Calculated properties

* intermetallic MnNi4 (C2/m, monoclinic): PBEsol+DMFT theoretical E_gap 0.00 eV